Computed values

GaBO3 (gallium borate) (C2/c); DFT (r2SCAN); magnetization M 0.00 μ_B/atom